Calculated properties

the study of a defect (r2SCAN, against HSE06's band edges, with one trapped carrier's self-interaction removed) gives K on Ba's site in Ba3SnO5 (P4/ncc) a defect's formation energy in mid-gap, under the growth that favours it of -0.37 eV.